* Ca₂CuO₂I₂ [#128]: r²SCAN+U+rVV10 density 4.56 g/cm³, energy above competing phases 22 meV/atom
* CsHf₁₂Ga₃C₆Bi₆ [#189]: r²SCAN+rVV10 energy of formation -0.75 eV per atom
* Ga₂AlGe₃As₃O₁₈ [#149]: DFT-r2SCAN volume 9.3 Å³ per atom
* BaLaSiO₃N [#19]: r²SCAN+U, at the ground state's structure estimated depth of Ce³⁺'s 5d level below the conduction band 0.64 eV
* Ga₃As₂P [#36]: HSE06+D3 calculated band gap 1.75 eV
* double perovskite barium zinc tungstate: DFT-HSE06 calculated band gap 4.59 eV
* ZrSnS₃ [#148]: r²SCAN+rVV10 density 4.20 g/cm³, energy above competing phases 88 meV/atom, cohesive energy 4.93 eV/atom [experiment: ZrSnS3 (orthorhombic, Pnma): density = 4.302 g/cm³ (calculated from X-ray cell)]
* Pd₁₃Ge₂ [#2]: DFT-r2SCAN shear modulus 33 GPa, Young's modulus 92 GPa